First-principles data

With HSE12s, we obtain for an O substitutional on N (O_N) (site 3 of 4) in Hf3Ti3C2N4 in P4mm (1/16 substitution) a density of states within about 0.4 eV of the Fermi level of 0.213 states/eV per atom.